Calculated properties

A neutral In-on-La antisite (14-fold site) in In₃La₁₀Sb₃ (space group P6̄2m, no. 189) (32-atom cell) was studied in r2SCAN meta-GGA, where its electronic DOS in a window of about ±0.4 eV centered on the Fermi energy equals 1.000 states/eV per atom.

A neutral Pt vacancy in PtAu3Ag4 (space group P-1) (32-atom cell) was studied in HSE06 hybrid DFT, where its electronic DOS in a window of about ±0.4 eV centered on the Fermi energy equals 0.255 states/eV per atom.

Within HISS, β-W-type InNb₃ is found to have an electronic DOS in a window of about ±0.4 eV centered on the Fermi energy of 1.014 states/eV per atom.

Co₇Fe₅ (space group P3m1, no. 156) was studied in r2SCAN meta-GGA, where its electronic DOS in a window of about ±0.4 eV centered on the Fermi energy equals 0.894 states/eV per atom, its spin polarization around the Fermi energy equals -71.19 % and its maximum site-projected spin moment equals 2.859 Bohr magnetons.

Within GAM, Al₈Fe₅ (space group I4̄3m, no. 217) is found to have an electronic DOS in a window of about ±0.4 eV centered on the Fermi energy of 0.499 states/eV per atom, a spin polarization around the Fermi energy of -43.15 % and a maximum site-projected spin moment of 2.205 Bohr magnetons.

Within GGA-PBEsol, Ag substituting for Ni (site 3 of 4) in Co4Ni2Cu (space group P3m1) (8.33% Ag) is found to have an electronic DOS in a window of about ±0.4 eV centered on the Fermi energy of 1.003 states/eV per atom, a spin polarization around the Fermi energy of -57.24 %, a cell spin magnetic moment of 44.84 Bohr magnetons and a maximum site-projected spin moment of 1.709 Bohr magnetons.

Within r2SCAN+D3(BJ), Bi substituting for Te (site 2 of 3) in Ti2STe3 (space group Pm) (1 in 12) is found to have an electronic DOS in a window of about ±0.4 eV centered on the Fermi energy of 0.432 states/eV per atom.

Mo at the Au position in A15 AuV₃ (1 in 8) was studied in r2SCAN meta-GGA, where its electronic DOS in a window of about ±0.4 eV centered on the Fermi energy equals 1.221 states/eV per atom.

Within rVV10, a neutral Se monovacancy in SnNbS₂Se₂ (space group P3̄m1, no. 164) (24-atom cell) is found to have an electronic DOS in a window of about ±0.4 eV centered on the Fermi energy of 0.317 states/eV per atom.

Within optB88-vdW, AlCu₄Ti₃ (space group Pmm2, no. 25) is found to have an electronic DOS in a window of about ±0.4 eV centered on the Fermi energy of 0.677 states/eV per atom.

A neutral Pd monovacancy (site 1 of 5) in InPd₁₄Zr (space group P4/mmm, no. 123) (32-atom cell) was studied in r2SCAN meta-GGA, where its electronic DOS in a window of about ±0.4 eV centered on the Fermi energy equals 0.989 states/eV per atom.

A neutral Ti monovacancy (site 2 of 4) in Ta₂Ti₈C₅ (space group P1̄, no. 2) (30-atom cell) was studied in HSE06 hybrid DFT, where its electronic DOS in a window of about ±0.4 eV centered on the Fermi energy equals 0.425 states/eV per atom.